Computed values

formula  symmetry  case  method  remark  result
tetragonal VNi2Al  P4/mmm  +2% isotropic strain within the (001) plane  HISS  -  atomic volume 11.7 A^3/atom
rhombohedral Pt3Cu2  R-3m  pressure: 10 GPa  HISS  -  mean density of states in a window of roughly ±0.2 eV centred on E_F 0.414 states/eV per atom
SnB2O3F2  P31m  -  DFT (PBEsol)  -  atomic volume 10.4 A^3/atom
Mg2Pt9Ir  P4/mmm  -  r2SCAN meta-GGA  doubtful  net magnetization 0.16 μB/atom
trigonal Ti2Zr2S7Se  P3m1  cell parameters taken from Hf2Zr2S7Se  HSE06+D3(BJ)  -  computed bandgap 0.90 eV
rhombohedral Ag2TeCl6  R-3  +1% isotropic strain within the (11-20) plane  r2SCAN+D3(BJ)  -  c-axis lattice parameter 17.22 Å; density ρ 4.064 g/cm3; mean nearest-neighbour distance 2.580 Å; smallest first-neighbour distance of chlorine 2.558 Å; maximum distance from Cl to its first-shell neighbors 2.930 Å; perpendicular strain ε_⊥ along the (11-20) normal -0.814 %
Fe5Co2Ni  P42/mmc  -  SevenNet-0 (machine-learned potential)  -  highest phonon frequency at q = 0 for the cell used in the calculation 260.9 1/cm; configurational energy (I4/mmm ordering taken as zero) 3.673 meV/atom
Cs2NaRhF6  Fm-3m  -  HSE06 hybrid DFT  -  ΔE_f -2.57 eV/atom
tetragonal LaFeNb2O7Cl  P4/mmm  -  r2SCAN-L  -  mean density of states in a window of roughly ±0.4 eV centred on E_F 0.126 states/eV per atom; DOS spin polarization near E_F -71.36 %; maximum atom-resolved spin moment 3.579 μ_B
orthorhombic WCu5  Amm2  -1.5% isotropic strain within the (100) plane  DFT (PBEsol)  -  mean density of states in a window of roughly ±0.2 eV centred on E_F 0.543 states/eV per atom; energy difference ΔE with respect to the unstrained lattice 6.752 meV/atom; average in-plane normal stress (+ tensile, − compressive) -5.866 GPa
trigonal Sn4Pb  P-3m1  -  HSE06 hybrid DFT  -  mean density of states in a window of roughly ±0.2 eV centred on E_F 0.481 states/eV per atom
orthorhombic CI2Se4  Pna2_1  pressure: 4 GPa  HSE06+D3  -  atomic volume 25.2 A^3/atom
monoclinic C2N4O4S3  C2/c  pressure: 1.5 GPa  r2SCAN+D3(BJ)  -  harmonic mean of the directional hole effective masses 2.379 m0
AgAlS2  Pna21  +3% uniaxial strain along [001], other dimensions held  r2SCAN+SOC  -  electron band mass 0.24 m0
tetragonal Fe8Ag  I4/mmm  -3.6% isotropic strain within the (001) plane  r2SCAN meta-GGA  -  net magnetization 2.38 μB/atom
cubic tungstia  -  applied [110]–[001] shear of +4.5%  r2SCAN meta-GGA  -  energy difference ΔE with respect to the unstrained lattice 6.423 meV/atom; τ 3.317 GPa